Formula, Space group, Case, Functional, Remark, Result
"P-doped CdTe (F-43m, 9.0×10²⁰ cm⁻³, 6.25% of Te sites substituted)", -, "ordered doping with neutral centers, lattice parameters constrained to undoped r2SCAN+rVV10 values, excluding spin-orbit coupling", TASK on r2SCAN geometries, not checked against measurements, "ΔE_VBM (doped minus undoped, host cores aligned) 0.086 eV; unfolded spectral weight of the valence band maximum 96 %; P share of the VB edge 6.8 %; CBM energy of the doped crystal relative to the pristine CBM, after alignment at the host cores 0.041 eV; unfolded spectral weight of the conduction band minimum 99 %; P contribution to the conduction band minimum 3.1 %"
"WCl5 adsorbate on dimerized Si0.5Ge0.5(100), 2×1 reconstruction, every dimer atom carrying exactly one Cl", -, "molecular adsorption, coverage 0.82 nm⁻²", RPBE-D3//r2SCAN+rVV10, not checked against measurements; one random arrangement of the alloy, "electronic adsorption energy ΔE_ads, exothermic negative -0.38 eV"
amorphous Ga-Zn oxide (Ga:Zn = 5:1), -, "Ga atom (bonded to 4 O; 3.56 Å from the defect) at an O vacancy (charge +2; the missing O was bonded to 2 Ga and 1 Zn; nearest metals Ga at 1.6 Å, Ga at 2.4 Å, Zn at 2.8 Å, Ga at 3.4 Å and Ga at 3.6 Å)", HSE06 on r2SCAN geometries, such values missed their lab check; a learned potential made the glass, quadrupole interaction constant C_Q of the ⁷¹Ga nucleus 20.2 MHz
Nb3Al (triniobium aluminide), Pm-3n, Cl at a vacancy of Nb near Nb on Al's site, LAK + defect scattering theory, not checked against measurements; the lattice has imaginary phonons in one or more functionals; may not be converged with the cell's size; may depend on the cell's size, dρ_0/dc (c → 0) 55.7 μΩ cm per at.%